DFT results

Crystal & Case & Method & Remark & Calculated gap of the thin slab with its surface states (at the transition state) [eV] \\
\hline
α-cristobalite SiO2(101) with 4.9 NH2 per nm² & etch step (*O)3Si(NH2) + HF(g) → (*O)2SiF(NH2) + *OH (HF breaking the Si-O back bond), 1.63 nm² cell & HSE06-D3(BJ)//r2SCAN+rVV10 & the saddle covers only a later part of the step; the surface is metastable, as it has a lower form & 5.66 \\